First-principles data

We ran rev-vdW-DF2 on the reaction CH3C(CH)CC(CH2)CH3* + O* → CH3C(CH)CC(CH)CH3* + OH* on Ru(10-11) (remark: this method missed its lab check) and found that its barrier height from the separately adsorbed reactants is 1.45 eV. When the reaction Ni(CH3CH(CH2)CH3)(tmeda)Cl* + H* → Ni(tmeda)Cl* + CH3CH(CH3)CH3* on Al/Ni-terminated NiAl(110) (tmeda: tetramethylethylenediamine) is calculated with r²SCAN+rVV10//rev-vdW-DF2 (remark: the same calculation in rev-vdW-DF2 missed its lab check; further bonds break past the saddle), the barrier height from the separately adsorbed reactants is 0.76 eV. We ran optB88-vdW//rev-vdW-DF2 on Al(CH$_3$)* + H* → Al* + CH$_4$* on the Al-terminated Al$_3$Ti(110) surface (remark: the same calculation in rev-vdW-DF2 missed its lab check; a lower path, on which other bonds change too, may exist) and found that its barrier height from the separately adsorbed reactants is 1.88 eV. We ran rev-vdW-DF2 on the surface reaction CH$_3$N(C)CH$_2$CNCH$_3$* + O* ⟶ CH$_3$N(C)CH$_2$CNCH$_2$* + OH* on the Ni(111) slab (remark: this method missed its lab check) and found that its barrier height from the separately adsorbed reactants is 1.19 eV.